Relaxed structures from a DFT study of Hf on Ga's site near the interface of amorphous HfO2 on amorphous InGa3Zn2O8

They can include metastable forms and reference structures, such as a clean host or a free molecule. Learned potentials proposed many of the starting structures, and made any amorphous part.

A periodic cell (Ga30Hf40In10O160Zn20), relaxed in r2SCAN:
260
Lattice="11 0 0 0 11 0 0 0 25.96" pbc="T T T"
O 6.297 8.389 0.015
Ga 0.851 4.927 0.164
O 0.616 1.444 0.479
Ga 1.809 9.392 0.562
O 4.352 10.959 0.653
O 4.52 5.761 0.762
O 0.514 8.101 0.839
Zn 4.824 1.864 0.944
O 3.433 8.467 0.922
O 10.265 5.874 0.959
In 9.709 2.448 1.082
O 7.696 9.97 1.343
O 1.828 5.6 1.643
O 7.194 5.853 1.724
Zn 7.298 0.857 1.763
Zn 7.095 7.966 1.797
In 9.779 9.825 1.864
O 1.02 10.391 1.944
Zn 5.707 4.569 2.043
O 3.194 1.983 2.104
Ga 4.526 9.777 2.11
Ga 1.415 1.32 2.199
O 6.214 2.62 2.15
Zn 2.667 3.857 2.317
Ga 0.474 6.814 2.288
O 9.049 7.785 2.363
O 9.35 0.882 2.499
O 8.887 3.699 2.537
In 3.467 6.804 2.458
O 0.802 3.146 2.587
Ga 8.912 5.575 2.558
O 5.275 8.092 2.847
O 5.786 0.06 3.01
O 1.681 7.87 3.209
O 4.126 4.762 3.302
O 3.336 10.196 3.461
Zn 7.529 2.913 3.641
O 10.605 5.784 3.58
Zn 4.095 1.049 3.681
Ga 1.488 9.693 3.727
O 10.289 9.643 4.021
O 1.152 0.739 4.075
Ga 0.332 4.151 4.092
O 8.165 6.025 4.306
In 9.069 7.919 4.523
Ga 6.723 10.61 4.508
In 10.056 0.795 4.552
O 3.623 6.881 4.706
Ga 5.502 7.811 4.719
O 7.117 8.848 4.718
O 7.997 0.916 5.004
O 10.291 2.95 5.06
O 6.596 3.58 5.125
Ga 3.617 4.999 5.106
O 3.647 2.063 5.195
O 1.788 4.666 5.164
Ga 7.28 5.179 5.647
O 1.642 9.347 5.59
O 5.889 6.359 5.773
Ga 2.762 7.972 5.926
O 5.788 0.189 5.986
In 1.942 1.165 5.995
Zn 5.082 2.815 6.202
O 4.547 8.63 6.296
O 9.797 7.786 6.462
O 10.802 0.288 6.59
Zn 0.013 9.263 6.67
Ga 7.401 0.976 6.831
Ga 10.437 3.223 6.873
O 4.046 4.459 6.86
Ga 4.693 10.272 7.146
Zn 1.65 5.112 7.173
O 1.172 2.64 7.267
O 10.727 4.96 7.329
O 8.1 5.146 7.318
O 3.01 0.008 7.404
O 2.066 7.104 7.364
Zn 5.484 7.159 7.466
O 9.093 2.204 7.644
O 6.321 2.255 7.595
Ga 9.532 6.361 7.596
O 8.27 10.617 7.807
Ga 9.876 0.465 8.264
O 7.084 7.622 8.411
O 5.756 10.385 8.614
In 7.692 3.529 8.709
O 0.319 9.741 8.667
Ga 4.222 4.506 8.845
Ga 2.143 10.216 8.866
Zn 1.875 2.327 8.971
O 4.435 6.488 8.959
Ga 7.33 9.348 8.977
Zn 5.473 1.305 9.249
O 3.858 2.649 9.181
O 2.306 5.13 9.185
Ga 2.658 7.159 9.162
O 3.444 8.986 9.245
O 10.028 6.923 9.291
O 6.022 4.542 9.593
O 2.049 0.611 10.022
O 9.828 0.891 10.078
O 7.12 1.946 10.11
Ga 10.673 8.609 10.092
In 6.276 6.599 10.212
O 8.831 9.277 10.23
O 1.373 7.671 10.436
O 8.775 4.142 10.514
O 0.873 2.88 10.558
Ga 9.504 5.861 10.728
O 6.225 8.812 10.739
Ga 4.515 9.621 10.744
O 4.837 0.43 10.929
Ga 1.629 4.53 10.851
Zn 0.482 0.483 11.112
Ga 8.241 0.851 11.076
In 3.45 1.901 11.272
O 8.071 6.797 11.329
O 3.337 4.042 11.447
Zn 7.014 3.452 11.522
O 0.062 5.242 11.54
Ga 7.88 8.733 11.803
O 0.222 9.603 11.758
O 5.103 6.622 11.944
In 10.162 3.103 12
O 3.36 9.103 12.105
Ga 1.598 8.11 12.324
O 7.705 10.611 12.33
O 8.216 2.107 12.519
Ga 4.226 5.156 12.581
O 10.914 1.253 12.815
O 5.796 4.027 12.803
O 2.46 6.372 12.943
O 2.867 0.987 13.014
O 10.945 7.386 13.084
O 1.318 3.684 13.245
Zn 5.874 7.569 13.364
Zn 10.449 10.286 13.44
O 7.665 8.154 13.556
O 9.768 4.295 13.699
Hf 0.422 5.585 13.714
Zn 3.343 10.168 13.675
Hf 7.427 0.783 14.118
Hf 1.478 1.948 14.071
O 2.03 8.616 14.327
O 4.381 5.317 14.498
O 5.73 2.041 14.695
Zn 8.613 6.946 14.698
O 8.998 10.678 14.737
Hf 5.886 4.059 14.887
Hf 3.204 6.981 14.851
O 4.949 8.066 14.942
O 0.603 10.939 15.081
O 7.528 5.109 15.214
O 8.452 2.152 15.324
O 6.14 10.646 15.298
O 1.705 5.638 15.382
O 2.92 2.402 15.519
O 10.169 5.991 15.489
O 0.192 2.418 15.646
O 3.369 10.565 15.564
Hf 9.334 4.027 15.71
Hf 9.949 0.884 16.09
Hf 4.586 1.062 16.084
Hf 1.528 9.515 16.191
O 7.822 7.7 16.36
Hf 6.161 8.93 16.487
O 2.63 7.682 16.726
O 10.952 8.153 16.729
O 5.598 4.057 16.93
Hf 0.708 6.271 17.04
Hf 1.823 3.09 17.128
O -0.001 4.22 17.093
O 5.39 7.257 17.54
O 10.213 10.442 17.508
O 5.934 1.276 17.599
O 8.485 4.441 17.551
Hf 6.879 5.778 17.744
Hf 9.148 8.541 17.779
O 7.56 9.824 17.84
O 9.496 1.912 17.874
O 3.527 2.033 17.907
O 2.257 10.137 17.921
O 2.21 4.903 18.045
O 5.01 9.765 18.023
O 1.052 1.813 18.466
Hf 3.656 8.187 18.485
Hf 5.325 2.978 18.719
O 8.22 6.944 18.783
Hf 10.014 3.741 18.871
O 10.749 5.87 18.9
O 1.638 7.63 19.074
Hf 6.402 0.025 19.211
Hf 10.062 0.497 19.245
Hf 2.683 0.593 19.303
O 6.053 4.935 19.346
O 10.117 8.536 19.576
O 3.817 6.565 19.712
O 6.927 2.208 19.764
Hf 1.76 5.712 19.922
O 4.638 0.993 20.001
O 8.354 10.883 20.13
O 8.798 4.603 20.2
O 3.252 9.523 20.155
O 0.775 10.888 20.176
O 0.69 3.973 20.308
O 4.26 3.51 20.403
O 9.852 2.167 20.457
Hf 9.459 6.563 20.455
Hf 0.957 8.87 20.566
O 6.147 9.815 20.951
O 2.359 1.718 21.123
Hf 4.746 5.393 21.142
Hf 7.638 3.306 21.288
O 0.392 6.865 21.308
O 8.082 7.755 21.37
Hf 0.548 2.38 21.544
O 2.647 5.63 21.745
Hf 8.088 9.701 21.823
Hf 4.375 9.11 21.88
Hf 4.234 2.065 21.953
O 6.637 4.951 21.952
O 5.303 7.235 22.038
O 10.272 9.559 21.954
O 2.287 8.496 22.187
O 4.218 0.027 22.535
O 6.249 2.183 22.491
O 9.121 5.712 22.451
O 8.727 2.845 22.945
O 4.24 4.006 22.881
Hf 7.23 6.717 22.945
Hf 1.636 6.812 23.075
O 0.499 3.533 23.165
O 0.419 0.997 23.264
O 7.19 8.755 23.51
O 8.649 10.826 23.515
Hf 10.645 10.213 23.764
Hf 9.65 4.428 23.885
O 0.326 8.265 23.989
O 4.263 8.971 24.042
O 3.167 1.781 24.062
Hf 7.127 2.215 24.392
O 3.105 6.375 24.415
O 0.303 5.847 24.509
O 5.789 5.975 24.478
Hf 3.925 10.918 24.565
O 6.071 0.354 24.678
Hf 1.273 2.214 24.705
O 8.483 6.591 24.721
Hf 4.149 4.496 24.76
O 1.907 10.39 24.997
O 8.032 3.949 25.067
Hf 7.48 9.986 25.171
O 5.443 3.033 25.394
Hf 10.179 7.411 25.403
Hf 4.629 7.483 25.36
O 2.339 3.864 25.546
O 9.58 9.451 25.518
O 10.671 3.547 25.552
Zn 7.209 5.512 25.815
O 8.2 1.297 25.909

A periodic cell (Ga59Hf81In20O320Zn40, charge +1), relaxed in HSE06:
520
Lattice="11 11 0 -11 11 0 0 0 25.96" pbc="T T T"
O -4.704 8.375 0.027
Ga 0.849 4.922 0.157
Ga 0.85 15.852 0.15
O 0.606 12.351 0.384
O 0.632 1.423 0.472
Ga 1.796 9.392 0.548
Ga -9.201 9.352 0.557
O -6.666 10.928 0.647
O 4.316 11.008 0.649
O 4.487 5.768 0.736
O 4.529 16.748 0.729
O 0.554 8.061 0.788
O -7.574 8.436 0.906
O 3.43 8.485 0.899
Zn -6.189 12.835 0.943
O -0.726 16.843 0.92
O 0.45 19.111 0.866
O -0.748 5.875 0.953
Zn 4.765 12.913 0.968
In -1.271 2.406 1.066
In -1.268 13.46 1.095
O 7.742 9.943 1.294
O -3.31 9.976 1.32
O 1.814 5.583 1.639
O 1.818 16.503 1.643
O -3.781 5.853 1.719
Zn 7.073 7.968 1.743
Zn 7.299 11.825 1.704
Zn -3.706 11.857 1.726
O -3.839 16.833 1.689
Zn -3.898 7.944 1.794
In -1.198 20.773 1.822
In -1.245 9.849 1.867
O -9.95 10.365 1.939
O 0.987 10.38 1.94
Zn -5.302 15.551 2.012
Ga -6.503 9.744 2.106
Ga 4.523 9.778 2.058
Ga 1.376 12.308 2.126
O -7.798 12.957 2.124
O 3.129 13.03 2.14
O -4.78 13.597 2.127
O 6.205 13.618 2.147
Zn 5.708 15.587 2.071
Ga -9.57 12.279 2.195
Ga 0.5 17.755 2.25
Zn 2.668 3.839 2.311
Ga 0.465 6.814 2.272
O -1.919 7.824 2.348
In 3.441 6.814 2.402
O 0.56 14.036 2.386
In 3.465 17.739 2.448
O -2.013 18.733 2.356
O -2.089 3.672 2.495
Ga -2.061 5.541 2.534
O 9.372 11.838 2.467
O -1.676 11.889 2.493
Ga -2.134 16.62 2.535
O 0.824 3.1 2.574
O -2.117 14.733 2.557
Zn 2.597 14.837 2.677
O 5.261 8.095 2.796
O -5.795 8.042 2.883
O -5.238 11.029 3.001
O 5.803 11.035 2.963
O 1.725 18.811 3.142
O 1.666 7.888 3.164
O 4.134 4.773 3.27
O 3.339 10.189 3.418
O 4.215 15.881 3.355
O -0.372 5.744 3.549
O -7.67 10.146 3.471
O -0.423 16.795 3.546
Zn 4.079 12.019 3.64
Zn -3.478 13.878 3.621
Zn 7.554 13.894 3.591
Ga -9.496 9.612 3.714
Ga 1.501 9.711 3.708
Zn -6.939 12 3.686
Ga 0.13 15.064 3.887
O -0.749 9.676 4.033
O -0.702 20.584 3.962
Ga 0.36 4.121 4.057
O -9.838 11.678 4.078
O 1.155 11.779 4.07
O -2.792 6.037 4.269
O -2.841 17.009 4.322
In -1.963 7.948 4.494
Ga -4.287 10.61 4.49
Ga 6.746 10.602 4.457
In -0.947 11.81 4.535
In 10.083 11.752 4.495
In -1.949 18.909 4.496
O 3.603 6.923 4.637
O 1.873 15.214 4.564
Ga -5.554 7.813 4.732
Ga 5.477 7.831 4.651
O -3.919 8.847 4.688
O 7.1 8.836 4.686
O 3.448 17.814 4.927
O -0.664 2.908 5.022
O -3.027 11.939 4.964
O 8.041 11.872 4.97
O -0.787 13.972 5.048
O 1.84 4.633 5.098
Ga 3.648 5.069 5.055
O -4.487 14.551 5.073
O 6.728 14.558 5.131
O 3.738 13.04 5.171
Ga 3.463 15.963 5.151
O -7.368 12.887 5.281
O 1.637 9.331 5.548
Ga -3.685 5.202 5.601
Ga -3.806 16.142 5.575
O 1.596 20.263 5.585
O 5.815 6.344 5.681
O -5.074 6.377 5.734
Ga 2.774 7.994 5.883
O 5.835 11.199 5.937
In 1.954 12.382 5.944
O -5.181 11.159 6.008
In -9.086 12.012 6.022
Zn 5.177 13.839 6.117
Ga 2.712 18.951 6.143
Zn -5.987 13.811 6.185
O -6.473 8.625 6.335
O 4.565 8.648 6.259
O -1.174 7.781 6.402
O -1.331 18.854 6.476
O -0.208 0.247 6.563
Zn -0.007 9.322 6.584
O -0.24 11.328 6.556
Zn -0.013 20.237 6.686
Ga -0.506 3.179 6.819
O 3.993 4.481 6.836
Ga -3.616 12.044 6.777
Ga 7.431 11.982 6.775
Ga -0.575 14.391 6.823
O 4.132 15.423 6.798
Zn 1.742 5.082 7.096
Ga 4.689 10.323 7.057
Ga -6.284 10.278 7.158
O 1.182 2.531 7.261
O -0.171 4.907 7.276
O -2.813 5.138 7.253
O 2.137 7.06 7.301
O 3.022 11.085 7.284
O 1.068 13.682 7.292
O -0.555 16.134 7.333
O -3.148 16.165 7.314
Zn -5.498 7.152 7.42
Zn 5.592 7.181 7.386
Ga -1.359 6.315 7.483
O -8.014 10.856 7.456
O -1.865 2.199 7.613
O 6.356 13.243 7.582
O -4.71 13.288 7.578
O -1.932 13.316 7.582
Ga -1.966 17.592 7.66
O 1.975 18.428 7.748
O 8.282 10.646 7.787
O -2.761 10.713 7.8
Ga 9.899 11.471 8.238
Ga -1.155 11.612 8.173
O 7.301 7.61 8.272
O -3.908 7.651 8.336
Zn 0.803 16.897 8.35
O 5.749 10.368 8.543
In -3.237 3.527 8.649
O 0.405 9.723 8.557
Ga 2.156 10.345 8.745
O -5.285 10.385 8.675
In -3.33 14.547 8.703
Ga 4.364 15.535 8.697
O 0.309 20.769 8.7
Ga 4.231 4.52 8.805
O 4.526 6.578 8.878
Ga -3.608 9.364 8.912
Ga 7.335 9.373 8.884
O 4.437 17.451 8.898
Zn 1.871 2.282 8.967
Ga -8.833 10.117 8.958
Zn 1.795 13.661 9.013
Ga 2.72 7.21 9.065
O 2.422 5.202 9.24
O -0.867 6.859 9.185
O 3.401 9.066 9.198
Zn -5.523 12.395 9.221
Zn 5.506 12.373 9.214
O -7.175 13.684 9.176
O 3.811 13.822 9.178
O -0.921 17.894 9.274
O 6.131 15.595 9.479
Ga 2.795 18.249 9.504
O -7.505 9.016 9.604
O -5.02 15.547 9.619
O 2.155 16.439 9.674
Ga -0.293 8.591 9.874
O 1.984 11.742 9.892
O -1.134 11.952 9.994
In -4.633 6.63 10.124
O -2.054 9.216 10.095
O -8.962 11.562 10.056
O 9.866 11.873 10.056
O -3.826 12.959 10.086
O 7.164 12.99 10.096
Ga -0.393 19.672 10.084
In 6.21 6.59 10.223
O 8.792 9.299 10.172
O 1.413 7.685 10.342
O -2.073 4.09 10.439
O -2.237 15.133 10.514
O 1.009 2.893 10.608
Ga -1.385 5.812 10.626
O 6.199 8.797 10.589
O -4.541 8.865 10.626
Ga 4.532 9.693 10.626
O 1.285 18.879 10.621
Ga -6.165 9.806 10.743
O 1.014 14.055 10.728
Ga -1.556 16.852 10.748
O 4.763 11.504 10.795
Ga 1.725 4.564 10.865
O -6.078 11.629 10.937
Zn 0.488 11.514 11.043
Ga -2.687 11.882 11.037
Ga 8.281 11.878 11.042
Zn -10.526 11.409 11.136
O -2.818 6.745 11.209
In 3.337 12.921 11.203
O -2.982 17.845 11.207
In -7.626 12.905 11.27
Ga 1.739 15.689 11.406
O 0.147 5.266 11.538
Zn 7.275 14.474 11.509
O 3.368 4.013 11.563
Zn -3.962 14.407 11.551
Ga -2.966 8.643 11.713
Ga 7.799 8.809 11.72
O 0.168 9.635 11.685
O 3.463 14.96 11.684
O -0.099 16.31 11.709
O -5.894 6.624 11.788
O -0.012 20.566 11.884
In -0.718 3.102 12.038
O 5.088 6.609 11.979
O 3.455 9.188 12.07
In -0.828 14.149 12.057
Hf 1.556 8.175 12.339
O -2.908 10.544 12.296
O 7.595 10.672 12.256
O -6.567 9.259 12.429
O -2.811 13.058 12.535
O 8.352 13.077 12.501
Ga 4.665 16.032 12.466
Ga 1.106 19.017 12.514
Ga 4.38 5.067 12.616
O -0.049 1.236 12.811
O -0.119 12.253 12.76
O -5.068 15.044 12.908
O 6.183 15.086 12.867
O 2.088 17.316 12.861
O 2.401 6.384 12.962
O -8.2 11.925 12.975
O 2.803 11.972 12.956
O -0.119 7.372 13.117
Zn -5.32 7.979 13.172
Zn -0.931 10.427 13.182
O 1.256 3.636 13.313
O 1.201 14.683 13.276
Zn 5.939 7.512 13.408
O -3.395 8.089 13.422
O 7.659 8.221 13.438
O -0.411 18.37 13.444
Zn 10.346 10.412 13.496
O -1.262 4.303 13.69
Zn -7.559 10.191 13.665
Zn 3.455 10.232 13.677
Hf 0.396 5.547 13.752
O -1.366 15.226 13.812
Hf 0.254 16.485 13.884
Hf 1.485 1.886 14.124
Hf 7.388 11.825 14.096
Hf 1.445 12.874 14.102
O 2.052 19.618 14.1
Hf -3.585 11.804 14.172
O 2.076 8.643 14.333
O 4.348 16.257 14.337
O 4.354 5.28 14.507
Zn -2.509 6.904 14.642
Zn -2.006 18.429 14.624
O -5.301 13.002 14.743
O 5.697 13.072 14.684
Hf 3.159 17.908 14.718
O -2.031 10.678 14.787
O 8.909 10.703 14.755
Hf 3.214 6.957 14.87
O 4.952 8.035 14.933
Hf 5.866 15.078 14.944
O -6.089 7.921 14.978
Hf -5.178 15.007 15.018
O -10.454 10.9 15.106
O 0.654 11.019 15.129
O -3.499 5.126 15.326
O -4.895 10.601 15.28
O 6.12 10.662 15.271
O 8.427 13.17 15.317
O 1.691 5.64 15.377
O -2.607 13.108 15.383
O 1.679 16.624 15.397
O -0.851 5.97 15.49
O -8.08 13.37 15.537
O 2.88 13.377 15.5
O -7.691 10.542 15.559
O 3.377 10.573 15.562
O 0.133 13.454 15.617
O -3.601 16.037 15.555
O 0.191 2.364 15.679
Hf -1.693 4.039 15.733
O -0.875 16.904 15.653
Hf -1.752 15.007 15.848
Hf -1.034 11.868 16.106
Hf 9.897 11.88 16.122
Hf -6.434 11.991 16.131
Hf 4.589 12.059 16.102
Hf -9.446 9.48 16.169
Hf 1.511 9.527 16.203
O -3.045 18.894 16.196
O -3.173 7.712 16.316
Hf -4.872 8.864 16.457
Hf 6.188 8.919 16.468
O 2.655 18.677 16.611
O 2.655 7.666 16.714
O -0.024 8.121 16.709
O -0.033 19.131 16.709
O 5.569 15.035 16.942
Hf 0.702 6.244 17.047
O -5.565 14.966 17.011
O -0.011 4.194 17.085
Hf 1.813 14.06 17.133
Hf 0.709 17.235 17.11
Hf 1.801 3.036 17.155
O -0.005 15.152 17.172
O 5.484 7.213 17.512
O -0.759 10.387 17.475
O 10.131 10.428 17.526
O -2.512 4.4 17.578
O -5.587 7.216 17.576
O -5.089 12.22 17.619
O 5.956 12.254 17.592
Hf -1.859 8.517 17.74
O -2.537 15.289 17.717
Hf -4.109 5.741 17.767
O -3.469 9.77 17.839
Hf -4.133 16.637 17.773
Hf -1.858 19.523 17.775
O -1.516 1.906 17.879
O 7.523 9.759 17.886
O -8.821 10.099 17.903
O 2.261 10.083 17.922
O -1.479 12.828 17.897
O -7.525 12.932 17.915
O 3.549 13.003 17.877
O 2.191 4.855 18.033
O -6.04 9.725 17.964
O 4.998 9.731 17.987
O 2.218 15.875 18.033
O 1.095 12.743 18.435
O 1.007 1.78 18.504
Hf -7.352 8.111 18.451
Hf 3.685 8.144 18.475
Hf 5.334 13.933 18.745
O -2.761 17.862 18.696
O -2.754 6.921 18.751
Hf -5.733 13.875 18.784
Hf -0.977 3.727 18.885
O -0.241 5.844 18.9
Hf -0.955 14.648 18.946
O -0.241 16.789 18.95
O 1.631 18.536 18.999
O 1.666 7.587 19.059
Hf -4.609 10.96 19.212
Hf 6.417 10.994 19.212
Hf -0.938 11.387 19.25
Hf 10.083 11.501 19.249
Hf -8.346 11.527 19.327
Hf 2.713 11.553 19.284
O -4.9 15.781 19.407
O 6.064 15.883 19.351
O -0.869 8.541 19.541
O -0.877 19.442 19.573
O 3.84 6.487 19.669
O 3.807 17.515 19.71
O -4.107 13.112 19.791
O 6.939 13.176 19.777
Hf 1.768 5.681 19.913
Hf 1.767 16.638 19.94
O -6.398 11.953 20.001
O 4.661 11.974 19.968
O -7.76 9.454 20.107
O 3.281 9.472 20.134
O -2.665 10.822 20.116
O 8.381 10.856 20.117
O -2.192 4.594 20.201
O -10.233 10.81 20.163
O 0.804 10.855 20.177
O 0.692 3.956 20.314
O 0.753 14.875 20.299
O -2.137 15.526 20.314
O -1.077 13.052 20.434
O -6.787 14.472 20.44
O 4.261 14.479 20.408
O -1.152 2.159 20.469
Hf -1.535 6.553 20.45
Hf 0.975 8.836 20.544
Hf -1.546 17.519 20.458
Hf 0.948 19.797 20.534
O -4.871 9.781 20.948
O 6.163 9.791 20.92
O 2.416 12.64 21.097
O -8.681 12.672 21.125
Hf 4.717 5.366 21.175
Hf 4.749 16.36 21.154
O 0.398 6.855 21.284
Hf -3.476 14.311 21.274
Hf 7.65 14.29 21.294
O 0.403 17.802 21.296
O -2.938 18.716 21.335
O -2.924 7.732 21.351
Hf 0.597 13.254 21.509
Hf 0.532 2.38 21.57
O 2.642 5.635 21.737
Hf -2.919 9.671 21.821
Hf 8.11 9.664 21.793
O 2.657 16.592 21.756
O -4.357 4.932 21.948
Hf -6.642 9.069 21.867
Hf 4.396 9.097 21.871
O -0.747 9.546 21.93
O -0.703 20.489 21.942
O -5.697 7.21 22.02
O 5.28 7.218 22.017
Hf -6.818 13.033 21.99
Hf 4.257 13.041 21.965
O -4.4 15.957 21.988
O 2.285 19.448 22.148
O 2.282 8.487 22.169
O -1.871 5.703 22.436
O -6.815 10.987 22.527
O 4.274 11.01 22.527
O -4.813 13.18 22.512
O 6.269 13.171 22.494
O -1.893 16.753 22.525
Hf -3.767 6.693 22.933
O -2.335 13.811 22.879
O -6.804 14.993 22.897
O 4.263 14.984 22.879
O -2.27 2.851 22.953
Hf -3.782 17.73 22.956
Hf 1.625 6.814 23.068
O 0.483 14.447 23.103
Hf 1.637 17.777 23.076
O 0.497 3.53 23.178
O 0.445 11.934 23.223
O 0.414 0.987 23.272
O 7.137 8.774 23.445
O -3.799 8.721 23.511
O -2.353 10.788 23.512
O 8.683 10.77 23.48
Hf -0.366 10.184 23.746
Hf -0.321 21.171 23.747
Hf -1.316 15.328 23.797
Hf -1.365 4.438 23.902
O 0.296 8.245 23.959
O -6.729 8.943 24.022
O 4.248 8.957 24.015
O 3.175 12.74 24.013
O 0.368 19.227 23.993
O -7.845 12.745 24.056
O 3.089 6.372 24.402
Hf -3.899 13.23 24.394
Hf 7.111 13.217 24.404
O 3.108 17.366 24.412
O 0.302 5.84 24.512
O -5.205 5.974 24.459
O 5.771 5.983 24.473
O 0.289 16.794 24.479
Hf -7.087 10.877 24.56
Hf 3.942 10.899 24.555
Hf 1.266 2.212 24.706
O -2.498 6.54 24.7
O -4.932 11.343 24.683
O 6.096 11.337 24.691
Hf 1.278 13.173 24.666
Hf 4.136 4.507 24.77
Hf 4.138 15.489 24.756
O -2.599 17.773 24.77
O -9.092 10.339 24.987
O 1.934 10.355 24.975
O -2.961 14.986 24.979
O -2.98 3.94 25.069
Hf 7.509 9.956 25.124
Hf -3.526 9.969 25.158
Hf 4.613 7.486 25.34
Hf -0.826 7.405 25.401
Hf -6.365 7.464 25.356
O -5.57 14.042 25.404
O 5.422 14.022 25.39
O 2.318 14.836 25.442
Hf -0.813 18.364 25.376
O -1.422 9.433 25.519
O -0.339 14.495 25.502
O -1.382 20.441 25.48
O -0.328 3.539 25.558
O 2.339 3.849 25.551
Zn -3.799 5.506 25.809
Zn -3.761 16.526 25.776
O -2.801 12.346 25.898
O 8.217 12.301 25.891
O 6.247 8.437 25.951
